DFT results

With MACE-MPA-0 (machine-learned potential), we obtain for cubic WTa3C4 in Pm-3m a B0 of 397 GPa.